DFT results

We ran hybrid DFT (HSE06) on Hf2C [P-3m1] (remark: without LO-TO splitting) and found that its top optical phonon is 584 cm⁻¹.
When Ca2BiInS5 [Cmc2_1] is calculated with hybrid DFT (HSE06) (remark: without LO-TO splitting), the top optical phonon is 379 cm⁻¹.
When Ga2Al3PN4 [R3m] is calculated with PBEsol+D3(BJ), the calculated band gap is 0.0 eV.
When AgCuNi2O4 [P-6m2] is calculated with SCAN+rVV10, the density of states within about 0.2 eV of the Fermi level is 0.394 states/eV per atom, the spin polarisation near the Fermi level is 100 % and the largest spin moment on one atom is 1.076 μB.
We ran r2SCAN-L on Zr2SiPTe2 [P-4m2] and found that its density of states within about 0.2 eV of the Fermi level is 0.240 states/eV per atom.
When CrCu3 [Pm-3m] is calculated with SevenNet-l3i5 (machine-learned potential) (remark: not the ground state), the shear modulus (Hill average) is 37.05 GPa, the Young's modulus (Hill average) is 101.0 GPa, the elastic constant C11 is 148.8 GPa, the elastic constant C12 is 110.0 GPa, the elastic constant C44 is 56.98 GPa and the Poisson's ratio (Hill average) is 0.363.
We ran hybrid DFT (HSE06) on Al2Ga2As3Sb [Amm2] and found that its calculated band gap is 1.1 eV.
We ran DFT (PBEsol) on K4ZnSb2 [R-3m] (+2% biaxial strain in the (10-10) plane) (remark: doubtful) and found that its static permittivity is 9.
When Zn3CdSTe3 [Cm] is calculated with DFT (r2SCAN), the static permittivity is 11.
When BaRu2O6 [P-31m] is calculated with BLYP, the density of states within about 0.2 eV of the Fermi level is 0.589 states/eV per atom.
We ran PET-OMat-S (machine-learned potential) on hcp Ir [P63/mmc] (+1.2% biaxial strain in the (11-20) plane) and found that its lowest optical phonon at the zone centre (negative if imaginary) is 100.3 cm⁻¹.
We ran DFT (r2SCAN) on Fe4TiSi3 [P4/mmm] and found that its lowest optical phonon at the zone centre (negative if imaginary) is 214.7 cm⁻¹.
When cubic perovskite potassium tantalate (+1% uniaxial strain along [111]) is calculated with DFT (LDA), the energy relative to the unstrained cell is 0.916 meV/atom and the uniaxial stress, positive in tension is 2.602 GPa.
We ran BEEF-vdW on SrCa3S4 [P4/mmm] and found that its bulk modulus is 52 GPa.
When Mg3ZnO4 [P4/mmm] (-4.5% uniaxial strain along [100]) is calculated with DFT (LDA), the volume is 9 Å³ per atom.
We ran mTASK on KTlGeCl6 [F-43m] (on the lattice of CsKGeCl6) and found that its calculated smallest direct gap is 3.851 eV.